Calculated properties

Eu2As2O7 [P1] / r2SCAN / shortest As–O distance: 1.66 Å / shortest Eu–O distance: 2.35 Å
Cu9S8 [Fm-3m] / r2SCAN / interband ε2 at 3 eV: 2.0 / interband ε2 at 5 eV: 4.8
Al4Cu9Sr [I4/mcm] / r2SCAN / atomic volume: 14.4 Å3/atom
RhAgF6 [P2_1/c] / r2SCAN / G: 12.1 GPa / Young's modulus of elasticity: 31.7 GPa / transverse contraction ratio: 0.31 / ρ_calc: 4.84 g/cm3 / bulk modulus B: 27.1 GPa / elastic anisotropy index Aᵁ: 8.1
ScCsSe4 [P4/nbm] / r2SCAN+rVV10 shifted to the HSE06 gap / computed absorption edge offset above Eg: 1.33 eV / direct-transition absorption onset at α = 10 × 10⁴ cm⁻¹: 2.38 eV / direct-transition absorption coefficient α(589 nm): 0.023 per μm / ideal solar cell efficiency for a 0.5 μm thick absorber with direct absorption only: 5.5 %
CoCrTi [Imma] / r2SCAN / atomic volume: 12.9 Å3/atom
Sc6As3P2Te [C2/m] / r2SCAN / N(EF) with SOC: 0.19 per eV per atom
CrRh2Sb [I4/mmm] / r2SCAN / reflectance (λ = 450 nm): 52 % / reflectance (λ = 550 nm): 59 % / reflectance (λ = 633 nm): 61 % / reflectance (λ = 650 nm): 61 %
6H-BaTcO3 [P63/mmc] / r2SCAN / B0: 141 GPa
UTl6O6 [R-3] / r2SCAN / DOS effective mass md* of the conduction band: 9.3 mₑ / effective density of states in the conduction band at room temperature: 7.1e+20 per cm³ / energy of the next conduction band above the lowest one: 0.44 eV / mh*: 2.0 mₑ / valence band DOS mass: 8.2 mₑ / valence band effective density of states Nv at room temperature: 5.8e+20 per cm³
thallium metaniobate (TlNbO3) [R-3] / r2SCAN+rVV10 shifted to the HSE06 gap / refractive index n (λ → ∞): 2.26 / optical permittivity ε_opt: 5.12 / index of refraction at 589 nm: 2.36 / static electronic birefringence: 0.108 / birefringence at 589 nm: 0.121 / Abbe number: 17
TaK3Te2S2 [Fmm2] / r2SCAN+rVV10 / ΔHf: -1.20 eV/atom